DFT results

crystal, space group, system, theory, remark, result, expt.
Ni2H, R-3m, "(11-20) surface, 6.4 Å film", DFT-LDA, -, net moment 0.23 μB per atom, -
rock-salt BaO, -, -, MACE-MPA-0 (machine-learned potential), -, volume 21.8 Å³ per atom, -
SnGeO4, Cmmm, "neutral V_Ge, 24-atom simulation cell, with respect to the elemental phases", r2SCAN+D3(BJ)-ATM, -, defect formation energy 12.51 eV, -
Pd2TiTe4Se2, P3m1, -, PBE+D3(BJ), -, theoretical band gap 0.00 eV, -
Al2BaSi2(010) surface, Pnma, d_slab = 8.5 Å, WC, doubtful: it includes the strain energy of another functional's geometry, surface energy 0.94 J/m², -
hexagonal La2O3(0001) surface, -, d_slab = 18.1 Å, DFT (PBEsol), -, surface energy 0.77 J/m², -
CaMgC4, Cm, "(010) surface, 7.4 Å film", PBEsol+D3, -, ionization potential 5.97 eV, -
ReSSe, P-3m1, "freestanding sheet, 1L", PBE+D3(BJ), -, work function 4.26 eV, -
Sn3CGe2, P3m1, "neutral Ge interstitial, 24-atom cell, from the pure elements", DFT (r2SCAN), -, defect formation energy 1.87 eV, -
HgGeBrCl5, -, freestanding sheet, DFT (PBEsol), -, energy of formation -0.76 eV per atom, -
KNa3Ta2Nb2O12, P-4m2, -, LAK, doubtful: it includes the strain energy of another functional's geometry, energy of formation -2.91 eV per atom, -
zinc-blende AlAs, -, "Si_As, 1/27 substitution", DFT (PBE), -, substitution energy 2.10 eV, -
Al5Ga, C2/m, -, DFT (PBEsol), -, lattice constant a 12.41 Å; lattice constant b 2.911 Å; lattice constant c 5.612 Å; density 3.445 g/cm³; mean distance to the nearest neighbour 2.796 Å; β of the conventional cell 103.3 °, -
zinc-blende InP, F-43m, "(110) surface, 10.4 Å film", DFT (PBE), -, ionization potential 5.19 eV, "ionisation energy 5.68 eV (single crystal, (110) face, photoelectric threshold)"
3C-SiC, -, "N_C, 1/16 substitution", DFT (PBEsol), doubtful: it includes the strain energy of another functional's geometry, substitution energy -0.90 eV, -
alpha-HGaO2(010) surface, -, d_slab = 6.0 Å, DFT (PBEsol), -, ionization potential 7.44 eV, -
Ta, Im-3m, -, DFT-LDA, -, density of states within about 0.2 eV of the Fermi level 1.323 states/eV per atom; mean Fermi velocity 6.103 10⁵ m/s, -
BiTaSe4, -, sheet, DFT (PBEsol), -, density of states within about 0.4 eV of the Fermi level 0.297 states/eV per atom, -
Ge2Sc2Se5, P-3m1, "freestanding sheet, 2-layer-thick film", rev-vdW-DF2, -, mean distance to the nearest neighbour 2.717 Å; height between the outermost atoms 28.75 Å; mean spacing of the layers 15.95 Å, -
SnHfS2Se2, P2/m, "freestanding sheet, 1L", PBE+D3(BJ), -, work function 5.89 eV, -
MoSSe, Pm, "sheet, 1 layer", PET-MAD-S 1.6+D3(BJ) (machine-learned potential), -, cleavage energy 0.48 J/m², -
Li2ClI, R-3m, "(11-20) surface, 6.0 Å film", RPBE, -, surface energy 0.21 J/m², -
Ru2LuSi2(100) surface, I4/mmm, d_slab = 6.2 Å, DFT (PBEsol), -, work function 4.24 eV, -
NaAlSi, P4/nmm, "(100) surface, 4.1 Å film", DFT (PBEsol), -, mean distance to the nearest neighbour 2.593 Å; distance between the film's outermost nuclei 2.257 Å; shortest distance between two atoms 2.438 Å, -